DFT results

[HSE] intermetallic V₅Ru [Cmmm, #65], -0.75% equibiaxial strain in (100): computed electronic band gap = 0.0 eV
[PBEsol+U+SOC] BaSrMnWO6 [F-43m] (remark: doubtful: it includes the strain energy of another functional's geometry): energy of mixing ΔE_mix (reference states: Ba₂MnWO₆ and Sr₂MnWO₆, both in space group Fm3̄m) = 3.642 meV/atom
[HSE06+D3(BJ)] BiInSb₂S₆ [Cm, #8]: mean atomic volume = 23 Å³ per atom
[mBEEF] yttrium thallium indium chloride (YTl₂InCl₆) [R3, #146]: hole conductivity effective mass (directional harmonic mean) = 1.200 m_0
[WC] AlInS3 [Cc] (remark: doubtful: it includes the strain energy of another functional's geometry): energy of mixing ΔE_mix (reference states: In₂S₃ and Al₂S₃, both in space group I41md) = -5.159 meV/atom
[GGA-PBEsol] In₅GaP₅Bi [Pmm2, #25] (remark: without LO-TO splitting): highest optical phonon frequency at Γ = 320 cm-1
[HSE] PbGeTe4 [I422]: D(E) averaged from about 0.4 eV below to about 0.4 eV above E_F = 0.123 states/eV per atom, highest zone-center phonon frequency of the computed cell = 184.2 cm-1
[GGA-PBEsol] intermetallic Nb₃Zn₂ [I4/mmm, #139]: stiffness matrix element C33 = 201.2 GPa, stiffness matrix element C44 = 7.58 GPa, isotropically averaged Drude plasma energy = 4.599 eV, Drude plasma frequency for light polarized in the basal plane = 4.546 eV, Drude plasma frequency for light polarized along c = 4.705 eV, mean ρ_0 × λ over crystal directions = 10.10 10⁻¹⁶ Ω m²
[LDA] pyrite-type magnesium dioxide: Poisson's ratio ν_H in the Hill approximation = 0.247, polycrystalline longitudinal elastic wave velocity v_l = 8.999 km/s, polycrystalline transverse sound velocity = 5.218 km/s, θ_D from elastic constants = 826.5 K
[GGA-PBEsol] barium copper iridium germanide (Ba₂CuIrGe₆) [Amm2, #38] (remark: without LO-TO splitting): highest optical phonon frequency at Γ = 230 cm-1
[HISS] SbNS₂Cl₆ [Immm, #71], under 1.5 GPa pressure: computed electronic band gap = 3.1 eV
[PET-OMat-S (machine-learned potential)] chromium diboride (CrB₂) [P6₃/mmc, #194]: enthalpy of formation = -0.4 eV atom⁻¹; vs experiment: CrB2 (hexagonal, P6/mmm): formation enthalpy = -30 kcal/mol
[MS1] ZnAl2Se4 [P-42m]: enthalpy of formation = -0.9 eV atom⁻¹
[r²SCAN] Ga2PBi [I-42d]: mean atomic volume = 25 Å³ per atom
[PET-MAD-S 1.6+D3(BJ) (machine-learned potential)] LaH2Br [R-3m]: stiffness matrix element C44 = 10.63 GPa, Poisson's ratio ν_H in the Hill approximation = 0.237
[GGA-PBEsol] geikielite (MgTiO3) [R-3], +1% biaxial strain in the (11-20) plane: strain energy = 1.900 meV/atom, mean in-plane stress (negative in compression) = 2.943 GPa
[GGA-PBEsol] KAg3TiSe4 [P-43m]: Young's modulus E in the Hill approximation = 8.66 GPa, Poisson's ratio ν_H in the Hill approximation = 0.460
[r²SCAN] intermetallic Mg₆NiPtPd₄ [I4/mmm, #139]: D(E) averaged from about 0.4 eV below to about 0.4 eV above E_F = 0.295 states/eV per atom, highest zone-center phonon frequency of the computed cell = 327.6 cm-1, energy of mixing ΔE_mix (reference states: Mg₃PtPd₂ and Mg₃NiPd₂, both in space group P4/mmm) = -9.102 meV/atom
[LDA] lanthanum aluminum oxide (La₃AlO) [Pm3̄m, #221]: D(E) averaged from about 0.2 eV below to about 0.2 eV above E_F = 0.599 states/eV per atom
[rVV10] Pt3SSe2Te3 [P3m1], +3% uniaxial strain along [1-100] (remark: without LO-TO splitting): highest optical phonon frequency at Γ = 251 cm-1
[r²SCAN] Cs₂Sn₂PSb [P3m1, #156] (remark: without LO-TO splitting): highest optical phonon frequency at Γ = 256 cm-1
[AM05] intermetallic BeAu₂ [I4/mmm, #139]: D(E) averaged from about 0.2 eV below to about 0.2 eV above E_F = 0.247 states/eV per atom, mean Fermi speed = 11.35 10⁵ m/s, isotropically averaged Drude plasma energy = 8.611 eV, Drude plasma frequency for light polarized in the basal plane = 8.522 eV, Drude plasma frequency for light polarized along c = 8.787 eV, mean ρ_0 × λ over crystal directions = 8.447 10⁻¹⁶ Ω m²
[HSE06+D3(BJ)] aluminum gallium selenide (Al₃GaSe₈) [P1, #1]: mean atomic volume = 24 Å³ per atom
[PET-MAD-S 1.6 (machine-learned potential)] La₂Y₂PSbBi₂ [P2/m, #10]: polycrystalline transverse sound velocity = 2.168 km/s, θ_D from elastic constants = 226.8 K